{"compound": "In2GaSb3", "space_group": "Imm2", "system": "+1.6% uniaxial strain along [010], other dimensions held", "method": "DFT (PBEsol)", "mean nearest-neighbour distance [angstrom]": 2.718, "distance from antimony to the closest atom in its first coordination shell [angstrom]": 2.667, "maximum distance from Sb to its first-shell neighbors [angstrom]": 2.832}
{"compound": "PtZrS4", "system": "two-dimensional (2D) nanosheet, in the HfZrS4 lattice", "method": "DFT (PBEsol)", "mean nearest-neighbour distance [angstrom]": 2.449, "vertical height h between the lowest and highest atoms [angstrom]": 2.948, "⟨d⟩ from the Pt site to its 6 NNs [angstrom]": 2.401}
{"compound": "ScB2N3", "space_group": "#42", "system": "in the AlB2N3 lattice", "method": "r2SCAN+rVV10", "mean nearest-neighbour distance [angstrom]": 1.490, "⟨d⟩ from the Sc site to its 3 NNs [angstrom]": 1.977}
{"compound": "HfNbO4", "space_group": "#7", "system": "in the HfVO4 lattice", "method": "DFT (PBEsol)", "mean nearest-neighbour distance [angstrom]": 1.979, "⟨d⟩ from the Nb site to its 6 NNs [angstrom]": 1.991}
{"compound": "MgZn3O4", "space_group": "P3m1", "system": "+2.4% biaxial strain in the (11-20) plane, other dimensions held", "method": "DFT (PBEsol)", "mean nearest-neighbour distance [angstrom]": 2.000, "distance from magnesium to the closest atom in its first coordination shell [angstrom]": 1.990, "maximum distance from Mg to its first-shell neighbors [angstrom]": 2.026}
{"compound": "Pt3In3Sn2", "space_group": "#25", "system": "in the Pt3Cd3Sn2 lattice", "method": "DFT (PBE)", "mean nearest-neighbour distance [angstrom]": 2.763, "first-shell ⟨d⟩ at the In site [angstrom]": 2.845}
{"compound": "BaPd2PAs", "space_group": "#123", "system": "(001) in-plane biaxial strain of +3%, no out-of-plane cell relaxation", "method": "DFT (PBEsol)", "mean nearest-neighbour distance [angstrom]": 2.681, "distance from arsenic to the closest atom in its first coordination shell [angstrom]": 2.561, "maximum distance from As to its first-shell neighbors [angstrom]": 2.634}
{"compound": "Sb4Te3Se3", "space_group": "#8", "system": "(001) in-plane biaxial strain of -2.25%, no out-of-plane cell relaxation", "method": "DFT-LDA", "mean nearest-neighbour distance [angstrom]": 2.854, "distance from tellurium to the closest atom in its first coordination shell [angstrom]": 2.931, "maximum distance from Te to its first-shell neighbors [angstrom]": 3.326}
{"compound": "AlBNAs", "space_group": "#187", "system": "in the AlBNP lattice", "method": "PBE+D3(BJ)", "mean nearest-neighbour distance [angstrom]": 1.824, "⟨d⟩ from the As site to its 3 NNs [angstrom]": 1.824}
{"compound": "GeCrTe3", "system": "two-dimensional (2D) nanosheet, ε_biax = +1.6% in plane", "method": "DFT (PBEsol)", "mean nearest-neighbour distance [angstrom]": 2.597, "vertical height h between the lowest and highest atoms [angstrom]": 3.340, "distance from chromium to the closest atom in its first coordination shell [angstrom]": 2.742, "maximum distance from Cr to its first-shell neighbors [angstrom]": 2.742}
{"compound": "SrMnIn2", "space_group": "P4/nmm", "system": "on the lattice of SrMnBi2", "method": "DFT (PBEsol)", "mean nearest-neighbour distance [angstrom]": 3.010, "first-shell ⟨d⟩ at the In site [angstrom]": 3.203}
{"compound": "SrCl2 (strontium chloride)", "space_group": "#136", "method": "DFT (r2SCAN)", "mean nearest-neighbour distance [angstrom]": 2.894, "lattice constant c [angstrom]": 4.480, "closest interatomic contact involving strontium [angstrom]": 2.894}
{"compound": "Sc4TiN4P", "space_group": "#8", "system": "(100) in-plane biaxial strain of -4.5%, no out-of-plane cell relaxation", "method": "DFT (PBEsol)", "mean nearest-neighbour distance [angstrom]": 2.135, "distance from scandium to the closest atom in its first coordination shell [angstrom]": 2.078, "maximum distance from Sc to its first-shell neighbors [angstrom]": 2.430}
{"compound": "AgAsNF", "space_group": "#160", "system": "in the NaAsNF lattice", "method": "PBE+D3(BJ)", "mean nearest-neighbour distance [angstrom]": 2.224, "⟨d⟩ from the Ag site to its 3 NNs [angstrom]": 2.394}
{"compound": "HfSnTe4", "system": "two-dimensional (2D) nanosheet", "method": "DFT (r2SCAN)", "mean nearest-neighbour distance [angstrom]": 2.901, "vertical height h between the lowest and highest atoms [angstrom]": 3.500, "a-axis lattice constant [angstrom]": 3.982, "b [angstrom]": 7.244, "⟨d⟩ from the Te site to its 3 NNs [angstrom]": 2.933}
{"compound": "BiSbTe3", "system": "sheet, +0.8% biaxial strain in its plane", "method": "DFT-LDA", "mean nearest-neighbour distance [angstrom]": 3.008, "vertical height h between the lowest and highest atoms [angstrom]": 7.357, "distance from tellurium to the closest atom in its first coordination shell [angstrom]": 2.946, "maximum distance from Te to its first-shell neighbors [angstrom]": 3.188}
{"compound": "Sn3SSe5", "space_group": "#156", "system": "in the Pt3SSe5 lattice", "method": "PBE+D3(BJ)", "mean nearest-neighbour distance [angstrom]": 2.621, "⟨d⟩ from the Sn site to its 6 NNs [angstrom]": 2.627}
{"compound": "ZnCdPb4O6", "space_group": "#8", "system": "in the ZnCdSn4O6 lattice", "method": "DFT (PBE)", "mean nearest-neighbour distance [angstrom]": 2.163, "⟨d⟩ from the Pb site to its 4 NNs [angstrom]": 2.297}
{"compound": "Ag5NiSn2", "space_group": "Pm", "system": "+1% biaxial strain in the (100) plane, other dimensions held", "method": "DFT (PBEsol)", "mean nearest-neighbour distance [angstrom]": 2.819, "distance from tin to the closest atom in its first coordination shell [angstrom]": 2.765, "maximum distance from Sn to its first-shell neighbors [angstrom]": 3.122}
{"compound": "In2GaAlAs4", "space_group": "#8", "system": "in the In2GaAlSb4 lattice", "method": "DFT (PBEsol)", "mean nearest-neighbour distance [angstrom]": 2.681, "⟨d⟩ from the As site to its 4 NNs [angstrom]": 2.743}
{"compound": "γ-Zn3P2O8", "space_group": "#14", "system": "+3% [001]/[010] shear strain", "method": "DFT (PBEsol)", "mean nearest-neighbour distance [angstrom]": 1.648, "distance from phosphorus to the closest atom in its first coordination shell [angstrom]": 1.543, "maximum distance from P to its first-shell neighbors [angstrom]": 1.574}
{"compound": "ZnSnBr6", "system": "two-dimensional (2D) nanosheet, ε_biax = +4% in plane", "method": "DFT (PBEsol)", "mean nearest-neighbour distance [angstrom]": 2.634, "vertical height h between the lowest and highest atoms [angstrom]": 2.984, "distance from tin to the closest atom in its first coordination shell [angstrom]": 2.643, "maximum distance from Sn to its first-shell neighbors [angstrom]": 2.643}
{"compound": "HfZrTi2Si8", "space_group": "#8", "system": "(001) in-plane biaxial strain of +1%, no out-of-plane cell relaxation", "method": "DFT (PBE)", "mean nearest-neighbour distance [angstrom]": 2.559, "distance from silicon to the closest atom in its first coordination shell [angstrom]": 2.422, "maximum distance from Si to its first-shell neighbors [angstrom]": 2.821}
{"compound": "MgZnO2", "space_group": "#8", "system": "+3% [100]/[010] shear strain", "method": "DFT (PBE)", "mean nearest-neighbour distance [angstrom]": 1.990, "distance from zinc to the closest atom in its first coordination shell [angstrom]": 1.994, "maximum distance from Zn to its first-shell neighbors [angstrom]": 2.022}
{"compound": "GaTe (gallium telluride)", "system": "two-dimensional (2D) nanosheet, ε_biax = +3% in plane", "method": "DFT (PBEsol)", "mean nearest-neighbour distance [angstrom]": 2.566, "vertical height h between the lowest and highest atoms [angstrom]": 4.863, "distance from tellurium to the closest atom in its first coordination shell [angstrom]": 2.699, "maximum distance from Te to its first-shell neighbors [angstrom]": 2.699}
{"compound": "CrPI", "space_group": "#187", "system": "in the MoPI lattice", "method": "rev-vdW-DF2", "mean nearest-neighbour distance [angstrom]": 2.533, "⟨d⟩ from the Cr site to its 6 NNs [angstrom]": 2.606}
{"compound": "Pt2AuAg", "space_group": "#12", "system": "+1.12% [100]/[010] shear strain", "method": "DFT (PBEsol)", "mean nearest-neighbour distance [angstrom]": 2.780, "distance from gold to the closest atom in its first coordination shell [angstrom]": 2.782, "maximum distance from Au to its first-shell neighbors [angstrom]": 2.851}
{"compound": "AlGaNP", "space_group": "#6", "system": "+2.25% [001]/[100] shear strain", "method": "DFT (PBE)", "mean nearest-neighbour distance [angstrom]": 2.060, "distance from gallium to the closest atom in its first coordination shell [angstrom]": 1.992, "maximum distance from Ga to its first-shell neighbors [angstrom]": 2.365}
{"compound": "NaLaS2", "space_group": "R-3m", "system": "on the lattice of NaLuS2", "method": "DFT (PBEsol)", "mean nearest-neighbour distance [angstrom]": 2.762, "⟨d⟩ from the La site to its 6 NNs [angstrom]": 2.779}
{"compound": "Ti6BSi2", "space_group": "#189", "system": "+3% [1-100]/[0001] shear strain", "method": "DFT (PBE)", "mean nearest-neighbour distance [angstrom]": 2.482, "distance from boron to the closest atom in its first coordination shell [angstrom]": 2.300, "maximum distance from B to its first-shell neighbors [angstrom]": 2.336}
{"compound": "Sb2SeTe2", "system": "two-dimensional (2D) nanosheet, ε_biax = +0.5% in plane", "method": "DFT (PBE)", "mean nearest-neighbour distance [angstrom]": 3.013, "vertical height h between the lowest and highest atoms [angstrom]": 7.061, "distance from antimony to the closest atom in its first coordination shell [angstrom]": 3.006, "maximum distance from Sb to its first-shell neighbors [angstrom]": 3.041}
{"compound": "V2WMoS8", "space_group": "#25", "system": "(010) in-plane biaxial strain of +1.6%, no out-of-plane cell relaxation", "method": "PBE+D3(BJ)", "mean nearest-neighbour distance [angstrom]": 2.366, "distance from vanadium to the closest atom in its first coordination shell [angstrom]": 2.351, "maximum distance from V to its first-shell neighbors [angstrom]": 2.377}